Simulation summary

SrMg2Zn4 [No. 139] by r²SCAN => mean Sr Bader volume 19.0 Å³, mean Mg Bader volume 7.3 Å³, mean Zn Bader volume 26.4 Å³
La4N2SeS2 [No. 12] by r2SCAN+rVV10 => B/G ratio 1.80, longitudinal sound velocity 3.73 km/s, transverse speed of sound 2.11 km/s, average sound speed v_avg 2.35 km/s, Debye characteristic temperature 240 K, minimum lattice thermal conductivity 0.52 W/mK
Cs2AgHgCl6 [I4/mmm] by r2SCAN+rVV10 => mean atomic volume 29.0 A^3/atom
Mo2RhIr [Pmm2] by r²SCAN => small-sphere absorption in water over the 400–700 nm range 6.6 μm²/μm³, small-sphere absorption in water over the 700–1350 nm range 4.2 μm²/μm³
Ba4Se [No. 221] by r2SCAN+rVV10 => mean Ba Bader volume 58.2 Å³, mean Se Bader volume 43.4 Å³
VFe2Pd [No. 123] by r²SCAN => ρλ along the worst axis 12.6 ×10⁻¹⁶ Ω m², current spin polarization -44 %
Cs4B9Se9 [No. 2] by r2SCAN+rVV10 shifted to the HSE06 gap => n(589 nm) at 22° from the b axis 2.13, index of refraction at 46° to the a-axis for a wavelength of 589 nm 2.14, index of refraction at 44° to the a-axis for a wavelength of 589 nm 2.15
MgAu2Bi [P4/mmm] by r²SCAN => wavelength of the dip in reflectivity 520 nm, reflectivity at the bottom of the spectral dip 64 %